Simulation summary

Q: What does r²SCAN+rVV10+SOC give for a neutral tellurium-on-scandium antisite defect (Te_Sc) (site 2 of 2) in Sc3AsTe2 (C2/c) (36-atom host supercell, chemical potentials taken from the elemental phases) (remark: doubtful: it includes the strain energy of another functional's geometry)?
A: The formation energy is 3.0 eV.

Task: estimate the hybrid DFT (HSE06) result for a neutral missing lithium atom (v_Li) in NaLiSiH6 (P312) (72-atom host supercell, chemical potentials taken from the elemental phases) (remark: doubtful: it includes the strain energy of another functional's geometry).
Answer: formation energy 4.0 eV

Q: What does DFT (r2SCAN) give for a neutral lithium-on-rhodium antisite defect (Li_Rh) in Li2CuRhO4 (P2/m) (32-atom host supercell, chemical potentials taken from the elemental phases)?
A: The formation energy is -0.7 eV.

Task: estimate the hybrid DFT (HSE06) result for a neutral missing oxygen atom (v_O) (site 1 of 8) in CdZn7O8 (P3m1) (48-atom host supercell, chemical potentials taken from the elemental phases) (remark: doubtful: it includes the strain energy of another functional's geometry).
Answer: formation energy 4.0 eV

Q: What does BLYP give for a neutral missing strontium atom (v_Sr) in SrMg2Sn4 (P-1) (28-atom host supercell, chemical potentials taken from the elemental phases) (remark: doubtful: it includes the strain energy of another functional's geometry)?
A: The formation energy is 1.6 eV.

Q: What does MACE-MPA-0 (machine-learned potential) give for a neutral missing tin atom (v_Sn) in Sn2Ge3SiN8 (Imm2) (28-atom host supercell, chemical potentials taken from the elemental phases)?
A: The formation energy is 5.4 eV.

Q: What does PBEsol+D3 give for a neutral missing magnesium atom (v_Mg) in RbKMgH4 (I4mm) (63-atom host supercell, chemical potentials taken from the elemental phases) (remark: doubtful: it includes the strain energy of another functional's geometry)?
A: The formation energy is 5.9 eV.

Q: What does BEEF-vdW give for a neutral zinc-on-palladium antisite defect (Zn_Pd) in MgLaPd2Zn (I-4m2) (25-atom host supercell, chemical potentials taken from the elemental phases) (remark: doubtful: it includes the strain energy of another functional's geometry)?
A: The formation energy is 1.0 eV.